First-principles data

1. Pd at the Σ13 (431)[-111] symmetric tilt grain boundary in bcc Mo, one solute atom per 1.01 nm²: RPBE (remark: the same calculation in r2SCAN missed its lab check) energy change on moving the solute from a substitutional site in bulk Mo to the most stable segregation site -0.76 eV